1. Cu2SnSiS4 (I-42m), on the lattice of Cu2CoSiS4: DFT (r2SCAN) electronic density of states near the Fermi level (within about 0.2 eV) 0.090 states/eV per atom
2. beryllium magnesium telluride BeMg3Te4 (Cm), -1% uniaxial strain along [010]: DFT (PBEsol) calculated lowest direct band-gap energy E_dir 2.190 eV
3. Cd3ZnHgSe3Te2 (Cm): hybrid DFT (HSE06) calculated band-gap energy 0.82 eV
4. dysprosium platinum bismuth antimonide Dy4Pt4BiSb3 (P-43m): DFT (PBEsol) magnetization M 1.62 μ_B/atom
5. Cs3Br2Cl (Cmcm): hybrid DFT (HSE06) calculated band-gap energy 5.48 eV
6. CsRbCaBrI3 (Imm2): PET-MAD-S 1.6 (machine-learned potential) lowest optical-branch frequency at the BZ center (negative for an imaginary mode) 10.42 cm^-1
7. Sn2SeS3 (C2): r2SCAN+rVV10 (remark: doubtful: it relaxed to a cell whose proportions differ from the given one's by over 8%) ΔE_f -0.46 eV atom⁻¹
8. NbMo2C2N (Amm2): DFT (PBEsol) lowest optical-branch frequency at the BZ center (negative for an imaginary mode) 255.9 cm^-1
9. PbRuTeO6 (P312), +2% biaxial strain in the (0001) plane, other dimensions held: DFT (LDA) largest local spin magnetic moment μ_spin 1.367 μB
10. lithium calcium iridium hydride LiCaIrH6 (F-43m): N12 electron effective mass 0.51 m_e
11. intermetallic NiAuSn (I4/mmm), +1.5% uniaxial strain along [100], other dimensions held: DFT (r2SCAN) electronic density of states near the Fermi level (within about 0.2 eV) 0.654 states/eV per atom, strain energy per atom 2.015 meV atom⁻¹, stress along the uniaxial loading direction (positive for tension) 2.331 GPa
12. magnesium mercury telluride MgHg6Te7 (R3m): DFT (PBEsol) cell volume per atom 34.3 Å^3/atom